Computed values

DD-PBE0 on HSE06 geometries predicts that Te on O's site in monoclinic HfO2 in P21/c (charge +1, spin 1/2, on the O site with 3 Hf at a mean 2.08 Å, about C1 symmetry, nucleus: O with 3 Hf at 2.09 to 2.34 Å, 2.43 Å from the atom with the most spin) (remark: this charge is never the stable one) has an isotropic hyperfine parameter a for ¹⁷O of -49.4 MHz, an anisotropic ¹⁷O hyperfine coupling constant b (A∥ = a + 2b) of -22.4 MHz, a ¹⁷O quadrupole coupling constant of 1.69 MHz and a Voronoi spin population of the atom of 0.138 electrons.
r2SCAN+rVV10 gives the reaction O-SiH2(NHtBu)* + NH2 → O-SiH(NHtBu)* + NH3 (hydrogen abstraction by a radical; following O-H* + SiH2(NHtBu)2 → O-SiH2(NHtBu)* + tBuNH2; the grafted Si is bonded to one O of the surface) on α-cristobalite SiO2(101) with 4.9 single silanols per nm² (1.63 nm² cell) (remark: not checked against measurements; depends by tenths of an eV on whether the radical is hydrogen-bonded; depends on whether the radical takes a hydrogen bond) an energy barrier relative to the adsorbed reactants of 0.44 eV, a TS energy relative to isolated reactants of -0.08 eV, an E(TS) − E(adsorbed products) of 1.36 eV and a maximum rise in energy from any state to a later one on the full reaction and desorption profile of 0.66 eV.